The reaction In* + 3 F* + 2 Hdmae(g) → In vacancy + InF(dmae)2(g) + 2 HF(g) (dmae = 2-dimethylaminoethoxide) at a top In atom (originally bonded to 3 O and 3 F) on In2O3(111) (bixbyite, Ia-3, fluorinated surface, 3.4 F/nm²) (1.78 nm² supercell) was studied in r2SCAN+rVV10 (remark: this method missed its lab check on which materials etch), where its overall reaction energy, normalized per atom removed equals 5.26 eV.
Within optB88-vdW//rev-vdW-DF2, the reaction cyclo[CH(CH2CH3)CH2CH2CH2CH2]* → cyclo[C(CH2CH3)CH2CH2CH2CH2]* + H* on Al-terminated NiAl(100) (remark: the same calculation in rev-vdW-DF2 missed its lab check; further bonds break past the saddle) is found to have a reaction barrier measured from the adsorbed reactant of 1.13 eV and an apparent activation barrier, referenced to the gas-phase reactant of 0.47 eV.
Within DD-r2SCAN + one-dimensional multiphonon theory with HSE06 coupling, the O vacancy in bixbyite scandium oxide (spin magnetic moments of 1 and 0 μB in charge states +1 and 0, respectively) (remark: other routes probably dominate; such values missed their lab check badly, and real capture can be far faster) is found to have an electron-capture cross section of the +1 charge state at room temperature, direct multiphonon process of 2.2e-17 cm².
Mo-substituted ZnO (P63mc, Zn-site dopant fraction 6.25%, dopant concentration 2.6×10²¹ cm⁻³) (periodic neutral doping, host r2SCAN lattice, single mirror plane at the site, without spin-orbit coupling) was studied in HSE06 on r2SCAN geometries (remark: not checked against measurements; another form is close in energy, and other methods may prefer it), where its calculated second-lowest majority-spin in-gap impurity band, mean energy above the VBM equals 2.40 eV, its calculated minimum energy of the second-lowest majority-spin defect band within the gap, measured from the valence-band edge equals 2.03 eV, its calculated upper edge of the second-lowest majority-spin in-gap impurity band relative to the VBM equals 2.51 eV, its occupation of the second-lowest majority-spin in-gap impurity band equals 100 %, its fraction of the second-lowest majority-spin impurity band in the gap localized on Mo equals 65 % and its contribution of the neighbors of Mo to the second-lowest majority-spin impurity band in the gap equals 21 %.
Vacancy-mediated Pd diffusion in trimolybdenum silicide (Mo3Si) (Pm-3n) (on the Mo sublattice, in a pair with one Mo vacancy) was studied in optB86b-vdW on r2SCAN geometries (remark: not checked against measurements), where its impurity–vacancy binding energy (positive if attractive) equals 1.14 eV.
A Ga substitutional on Sb in BiSbTe3 (P2/m) (ordered alloy, chemical potentials referenced to the elemental phases) was studied in rev-vdW-DF2 with HSE06 band edges (remark: an unsure finite-size correction; a lower state may be missing; not checked against measurements), where its formation energy with the Fermi level at midgap equals 0.08 eV and its stable charge state q at midgap EF equals -2 e.
Within r2SCAN ΔSCF on r2SCAN+rVV10 geometries, a surface Ir atom (bonded to 9 Ir, and to C of the adsorbate; 0.1 Å above the adsorbate-free surface's top heavy atom; one of 2 alike) beside the adsorbed product of the step Et* → CH2=CH2* + H* (earlier: Et is adsorbed alone) on pristine iridium (111) substrate (adsorbate coverage of 0.98 per nm²) (remark: the product may have lower forms) is found to have an EB(Ir 4f7/2) (EF = 0, calibrated to one experimental line) of 60.44 eV, an Ir 4f7/2 core-level shift with respect to the substrate line of -0.37 eV, an initial-state contribution to the Ir 4f7/2 core-level shift relative to the substrate peak of -0.47 eV and a ΔBE_final(Ir 4f7/2) vs. substrate peak of 0.10 eV.
the reaction CH3OH* → CH2OH* + H* on Rh(111) precovered with 1.9 (Cp) per nm² (1.57 nm² cell) was studied in harmonic transition-state theory on rev-vdW-DF2 (remark: this method missed its lab check on clean surfaces' barriers; any barrier to entering the layer is left out), where its log10(sr) at 300 °C, with sr the reactive sticking coefficient without blocking by the layer equals -3.5.